Computed values

compound, symmetry, system, method, remark, result
rhombohedral Ge4TeSe3, R3m, "neutral V_Ge center, Wyckoff position 3a at (0, 0, 0), Ge-rich limit", r2SCAN+rVV10, -, defect formation energy -0.2 eV
NaNbS2, P63/mmc, "(10-10) surface, ending in half a plane of NaNb over S", r2SCAN, -, surface energy 1.4 J/m2
BaHgSe2, Pmc21, "Li on Hg's site, site 2b at 0.5 0.14 0.51", DD-RSH-CAM, -, transition level above valence band (+1/-1) 0.67 eV; transition level below conduction band (+1/-1) 1.23 eV
tetragonal Y5Ir3 intermetallic, P4/ncc, "(1 1 0)-oriented surface, outermost layer half a plane of Y, subsurface Ir and, on the other side, outermost layer half a plane of Y, subsurface Y2Ir2", r2SCAN, -, mean surface energy 1.36 J/m²; mean tensile surface stress averaged over directions 0.6 N/m
Ni2Fe3Sn(PO4)6, R3, "(01-12) surface, ending in half a plane of Ni over 2 O and 4 O", r2SCAN, -, work function 7.3 eV
trigonal CaAs2O6, P-31m, "(10-11)-oriented surface, outermost layer O, subsurface O and As", r2SCAN, -, outer atoms move out from slab middle (O) -0.06 Å
orthorhombic-I ZrO2, Pbca, V_Zr center, r2SCAN with HSE06 band edges, further charges may be stable, transition level above valence band (+2/+1) 1.07 eV; transition level below conduction band (+2/+1) 4.30 eV; transition level above valence band (+1/0) 1.26 eV; transition level below conduction band (+1/0) 4.12 eV; transition level above valence band (0/-1) 1.47 eV; transition level below conduction band (0/-1) 3.91 eV
monoclinic Na3HoCl6 (sodium holmium chloride), P21/c, "(0 1 0)-oriented surface, outermost layer Cl, subsurface Cl", r2SCAN+rVV10, 4f levels left out, filled surface states above valence top 0.33 eV; tensile surface stress averaged over directions 0.1 N/m
Si, -, C_Si-Pt_Si complex, HSE06, -, binding energy (positive if they attract) (C_Si(0) + Pt_Si(0) → C_Si–Pt_Si(0)) 0.70 eV; binding energy (positive if they attract) (C_Si(0) + Pt_Si(-1) → C_Si–Pt_Si(-1)) 0.59 eV
CdZnSe2, Cm, "Se on Zn's site, site 2a at 0.75 0 0.24, in the growth that favours it most", r2SCAN+rVV10 with HSE06 band edges, further charges may be stable, formation energy with Fermi level in mid gap 1.74 eV
monoclinic BeAlSiO4(OH), P21/c, "(0 0 1)-oriented surface, outermost layer H, subsurface O, from the bulk band edges", r2SCAN, -, electron affinity 1.7 eV
Cd4TeSe3, P-43m, Se vacancy, HSE06, further charges may be stable, transition level above valence band (+2/0) 1.12 eV; transition level below conduction band (+2/0) 0.30 eV
LaSc0.75V0.25O3, Pnma, random substitutional alloy, r2SCAN+U, -, mixing energy 5.2 meV/atom; interaction parameter 0.138 eV per shared site; density 5.94 g/cm³; volume above Vegard's law 0.1 %
chalcopyrite ZnSiP2, -, C_P center, r2SCAN with HSE06 band edges, -, transition level above valence band (0/-1) 0.04 eV; transition level below conduction band (0/-1) 1.94 eV
monoclinic Zn3TeSe2, Cc, "Fe_Zn center, 4a site, fractional coordinates 0.03, 0.41, 0.02, growth limit where the defect forms most readily", r2SCAN+rVV10 with HSE06 band edges, -, formation energy with Fermi level in mid gap 0.42 eV
monoclinic HfO2, -, Ca_Hf-Si_Hf complex, HSE06, some electrons of Ca_Hf–Si_Hf(-4) may be the host's own; Ca_Hf–Si_Hf(-4) may not be converged; shallow levels aren't counted, lowest stable charge -4 e